r²SCAN gives Al₃GaP₄ (space group Pm) an arithmetic mean of the Voigt and Reuss shear moduli of 51.58 GPa, a Hill Young's modulus EH of 129.9 GPa, an isotropic Poisson ratio (VRH) of 0.259, an empirical Vickers hardness estimate of 7.789 GPa, a speed of sound (longitudinal, polycrystalline) of 7.550 km s⁻¹ and a transverse wave speed cT in a polycrystalline solid of 4.307 km s⁻¹. GGA-PBE predicts that the neutral silicon vacancy (V_{Si}) (site 1 of 2) in Ge₂Si (space group Pmn2₁) (24-atom cell, Ge-rich growth conditions) (remark: doubtful) has a formation energy of 2.34 eV. GGA-PBE gives Zr₃SnSi₄S₂O₁₄ (space group Pm) a conduction-band effective mass of 0.77 m0. GGA-PBE gives WMoTe4 (space group Pmn21) (remark: doubtful: it includes the strain energy of another functional's geometry) an enthalpy of formation of -0.16 eV atom⁻¹.